Computed values

Formula; Symmetry; Theory; Result
Mn-Ir compound MnIr₇; No. 225; r²SCAN; "unscreened plasma energy of free electrons 6.96 eV; least unscreened plasma energy over polarisations 6.60 eV; plasmonic quality −ε1/ε2 at 633 nm 0.65; sunlight absorbed by an opaque piece 23 %; daylight through a 10 nm film 12 %; mean interband ε2 from 800 to 2500 nm 75"
rubidium calcium tin bromide Rb₃CaSn₂Br₉; No. 164; r2SCAN+rVV10; band centre from the valence band top (filled shells, Br 4p) -2.88 eV
rubidium plutonium osmium oxide Rb₂Pu₃OsO₁₂; No. 2; r2SCAN+U; "electrons per atom (filled shells, Rb 4p) 6.0; band centre from the valence band top (filled shells, Rb 4p) -9.86 eV; electrons per atom (filled shells, Pu 6d) 1.4; band centre from the valence band top (filled shells, Pu 6d) -4.38 eV; electrons per atom (filled shells, Pu 5f) 4.9; band centre from the valence band top (filled shells, Pu 5f) -1.97 eV"
strontium palladium arsenide Sr₃Pd₂As₃; No. 63; r2SCAN+rVV10; states at the Fermi level 0.27 per eV per atom
Ti4CrBi2; I4/mcm; r²SCAN; "plasma frequency 1.64 eV; rms Fermi velocity 2.92 ×10⁵ m/s; resistivity times mean free path 57.2 ×10⁻¹⁶ Ω m²; lowest plasma frequency 1.17 eV; highest plasma frequency 2.32 eV; resistivity times mean free path along best axis 28.5 ×10⁻¹⁶ Ω m²"
CoFeAlO4; P4122; r2SCAN+U; "electrons per atom (filled shells, O 2p) 5.2; band centre from the valence band top (filled shells, O 2p) -3.76 eV"
PrAuSn; P63mc; r²SCAN; resistivity times mean free path along worst axis 161 ×10⁻¹⁶ Ω m²
Ti-Cu-Ga compound Ti₂CuGa; No. 123; r²SCAN; calculated band gap 0.0 eV
Y-In-Al compound Y₃In₂Al; No. 65; r²SCAN; "quadrupole coupling size (Al) 1.12 MHz; highest NQR line (Al) 0.331 MHz"
niobium vanadium silicide Nb₂V₃Si; No. 194; r²SCAN; energy of formation -0.4 eV per atom
hafnium gallium nitride Hf₃GaN; No. 63; r²SCAN; "elastic constant (C11) 293 GPa; elastic constant (C12) 128 GPa; elastic constant (C13) 113 GPa; elastic constant (C22) 243 GPa; elastic constant (C23) 103 GPa; elastic constant (C33) 317 GPa"
Co4PdPt5; P4/mmm; r²SCAN; "mean Bader basin volume (Co) 9.9 Å³; mean Bader basin volume (Pd) 14.2 Å³; mean Bader basin volume (Pt) 16.6 Å³"
potassium sodium plutonium oxide K₃NaPu₂O₆; No. 12; r²SCAN; net moment 0.7 μB per atom
Dy2Sn2O7; Fd-3m; r²SCAN; "mean Bader basin volume (Dy) 13.5 Å³; mean Bader basin volume (Sn) 10.0 Å³; mean Bader basin volume (O) 13.3 Å³"
silver copper selenide Ag₆CuSe₄; No. 121; r²SCAN; "reflectance (450 nm) 30 %; reflectance (550 nm) 31 %; reflectance (633 nm) 28 %; reflectance (650 nm) 27 %"
hafnium zirconium copper silicide HfZr₂Cu₄Si₄; No. 71; r²SCAN; "colour CIELAB (L*) 76; colour CIELAB (a*) -1; colour CIELAB (b*) -2; colour CIELAB (C*) 2"